DFT results

compound, case, theory, remark, result
Si in place of Hf at the 180° domain wall on (100) in polar orthorhombic (Pca21) HfO2, "with the tetragonal pattern kept and the polar layers in register, charge 0, defect at (0, 0, 0) of the non-polar parent's cell, one defect per 51 Å² of wall, wall moving with oxygen staying in its cation tetrahedron", r2SCAN+rVV10, not checked against measurements; the fixed cell favours places midway through a step; depends on the cell's width, "overall barrier to wall passage through the defect, lower-barrier direction 1.035 eV; largest overall uphill energy for the domain wall to get past the defect, harder of the two directions 1.043 eV"
"(Al_Hf, V_O) defect pair at the 180° domain wall parallel to (010) in the polar orthorhombic Pca2₁ phase of HfO2", "with the tetragonal pattern kept and the polar layers in register, charge +1, defect at (0, 0, 0) and (-0.25, -0.25, 0.25) of the non-polar parent's cell, 3-fold O site, one defect per 53 Å² of wall, wall moving with oxygen staying in its cation tetrahedron", PBEsol on r2SCAN+rVV10 geometries, "not checked against measurements; the wall slides freely from some places; uncorrected for its images' field, which can attract the wall", "overall barrier to wall passage through the defect, lower-barrier direction 1.377 eV; largest overall uphill energy for the domain wall to get past the defect, harder of the two directions 1.412 eV"
"(Y_Zr, V_O) defect pair at the 180° domain wall parallel to (010) in the polar orthorhombic Pca2₁ phase of ZrO2", "with the tetragonal pattern kept and the polar layers in register, charge +1, defect at (0, 0, 0) and (-0.25, -0.25, 0.25) of the non-polar parent's cell, 3-fold O site, one defect per 54 Å² of wall, wall moving with oxygen staying in its cation tetrahedron", LDA on r2SCAN+rVV10 geometries, "not checked against measurements; the wall slides freely from some places; only estimated from the clean wall's barrier; uncorrected for its images' field, which can attract the wall", "overall barrier to wall passage through the defect, lower-barrier direction 1.262 eV; largest overall uphill energy for the domain wall to get past the defect, harder of the two directions 1.276 eV"
Fe in place of Ti paired with a vacancy of O at the head-to-tail 90° domain wall on (101) in tetragonal PbTiO3, "charge +1, defect at (0.5, 0.5, 0.5) and (0.5, 0.5, 1) of the non-polar parent's cell, one defect per 89 Å² of wall", r2SCAN+rVV10, "not checked against measurements; the periodic cell distorts the wall's potential step; uncorrected for its images' field, which can attract the wall; a lower bound", "overall barrier to wall passage through the defect, lower-barrier direction 0.146 eV; largest overall uphill energy for the domain wall to get past the defect, harder of the two directions 0.643 eV"
N_O at the head-to-tail 90° (011) DW in o-HfO2 (Pca21), "a twin that exchanges b and c, by the operation (a,c,b), charge -1, defect at (0.25, 0.75, 0.25) of the non-polar parent's cell, O site 3-fold in one domain and 4-fold in the other, one defect per 74 Å² of wall, wall moving with oxygen staying in its cation tetrahedron", r2SCAN on r2SCAN+rVV10 geometries, "not checked against measurements; the periodic cell distorts the wall's potential step; the wall slides freely from some places; uncorrected for its images' field, which can attract the wall", "overall barrier to wall passage through the defect, lower-barrier direction 0.125 eV; largest overall uphill energy for the domain wall to get past the defect, harder of the two directions 0.542 eV"
interstitial O at the 180° domain wall on (010) in polar orthorhombic (Pca21) HfO2, "with the tetragonal pattern kept and the polar layers in register, charge -2, defect at (0, 0, 0.5) of the non-polar parent's cell, one defect per 53 Å² of wall, wall moving with oxygen staying in its cation tetrahedron", r2SCAN on r2SCAN+rVV10 geometries, "not checked against measurements; the defect partly reverses its neighbours; the defect changes its form as the wall passes; a layer can be half reversed, so the wall's places are only nominal; the extra O can hold its layer partly reversed; the wall slides freely from some places; uncorrected for its images' field, which can attract the wall", "overall barrier to wall passage through the defect, lower-barrier direction 0.583 eV; largest overall uphill energy for the domain wall to get past the defect, harder of the two directions 0.584 eV"
Al vacancy complexed with substitutional O on the N site at the 180° (11-20) domain wall in wurtzite AlN, "the armchair inversion boundary, charge -2, defect at (0.333, 0.667, 0) and (-0.333, 0.333, 0) of the non-polar parent's cell, one defect per 107 Å² of wall, wall moving held flat", HSE06 on r2SCAN+rVV10 geometries, "not checked against measurements; uncorrected for its images' field, which can attract the wall", "overall barrier to wall passage through the defect, lower-barrier direction 2.423 eV; largest overall uphill energy for the domain wall to get past the defect, harder of the two directions 2.500 eV"
F in place of O at the 180° domain wall on (100) in polar orthorhombic (Pca21) HfO2, "with the tetragonal pattern reversed and the polar layers in register, charge +1, defect at (0.25, 0.75, 0.25) of the non-polar parent's cell, 3-fold O site, one defect per 51 Å² of wall, wall moving with oxygen crossing the cation plane", HSE06 on r2SCAN+rVV10 geometries, "not checked against measurements; the wall slides freely from some places; uncorrected for its images' field, which can attract the wall", "overall barrier to wall passage through the defect, lower-barrier direction 0.435 eV; largest overall uphill energy for the domain wall to get past the defect, harder of the two directions 0.439 eV"
vacancy on the O sublattice at the 180° ferroelectric domain wall on (100) in polar orthorhombic (Pca2₁) ZrO2, "with the tetragonal pattern reversed and the polar layers in register, charge +2, defect at (0.25, 0.25, 0.25) of the non-polar parent's cell, 4-fold O site, one defect per 51 Å² of wall, wall moving with oxygen crossing the cation plane", r2SCAN+rVV10, "not checked against measurements; the wall slides freely from some places; uncorrected for its images' field, which can attract the wall", "overall barrier to wall passage through the defect, lower-barrier direction 0.390 eV; largest overall uphill energy for the domain wall to get past the defect, harder of the two directions 0.392 eV"
Sc in place of Al paired with Sc in place of Al at the 180° domain wall on (21-30) in wurtzite AlN, "an IDB* with a kink every 2½ cells, whose step moves those kinks, charge 0, defect at (0.333, 0.667, 0) and (-0.333, 0.333, 0.5) of the non-polar parent's cell, one defect per 82 Å² of wall", PBEsol on r2SCAN+rVV10 geometries, not checked against measurements, "overall barrier to wall passage through the defect, lower-barrier direction 1.042 eV; largest overall uphill energy for the domain wall to get past the defect, harder of the two directions 1.042 eV; total barrier to moving the same area of domain wall with no defect present 0.940 eV"
Ta in place of Hf paired with N in place of O at the 180° domain wall on (010) in polar orthorhombic (Pca21) Hf0.5Zr0.5O2, "with the tetragonal pattern kept and the polar layers in register, cations ordered in planes that alternate along c, charge 0, defect at (0, 0, 0) and (0.25, -0.25, 0.25) of the non-polar parent's cell, 3-fold O site, one defect per 53 Å² of wall, wall moving with oxygen staying in its cation tetrahedron", PBEsol on r2SCAN+rVV10 geometries, not checked against measurements; the wall slides freely from some places, "overall barrier to wall passage through the defect, lower-barrier direction 0.262 eV; largest overall uphill energy for the domain wall to get past the defect, harder of the two directions 0.653 eV"
La_Hf–V_O defect pair at a 90° head-to-tail domain wall on the (011) plane of ferroelectric Hf0.5Zr0.5O2 (Pca21), "a twin that exchanges b and c, by the operation (a,c,b), cations ordered in planes that alternate along a, charge +1, defect at (0, 0, 0) and (0.25, -0.25, -0.25) of the non-polar parent's cell, 3-fold O site, one defect per 75 Å² of wall, wall moving with oxygen staying in its cation tetrahedron", HSE06 on r2SCAN+rVV10 geometries, "not checked against measurements; the periodic cell distorts the wall's potential step; the wall slides freely from some places; only estimated from the clean wall's barrier; uncorrected for its images' field, which can attract the wall", "overall barrier to wall passage through the defect, lower-barrier direction 0.607 eV; largest overall uphill energy for the domain wall to get past the defect, harder of the two directions 0.609 eV"
Mg_Ga–Hf_Ga complex at a (10-10)-oriented 180° domain wall in wurtzite-phase GaN, "the zigzag inversion boundary IDB*, charge 0, defect at (0.333, 0.667, 0) and (-0.667, -0.333, 0) of the non-polar parent's cell, one defect per 99 Å² of wall, wall moving held flat", r2SCAN on r2SCAN+rVV10 geometries, not checked against measurements, "overall barrier to wall passage through the defect, lower-barrier direction 3.571 eV; largest overall uphill energy for the domain wall to get past the defect, harder of the two directions 3.668 eV; total barrier to moving the same area of domain wall with no defect present 3.418 eV"
yttrium substituted on the hafnium site at the 180° domain wall on (110) in ferroelectric Pca2_1 Hf0.5Zr0.5O2, "with the tetragonal pattern reversed and the polar layers in register, cations ordered in planes that alternate along c, charge -1, defect at (0, 0, 0) of the non-polar parent's cell, one defect per 74 Å² of wall, wall moving with oxygen crossing the cation plane", LDA on r2SCAN+rVV10 geometries, "not checked against measurements; depends on the cell's width; uncorrected for its images' field, which can attract the wall", "overall barrier to wall passage through the defect, lower-barrier direction 0.299 eV; largest overall uphill energy for the domain wall to get past the defect, harder of the two directions 0.338 eV"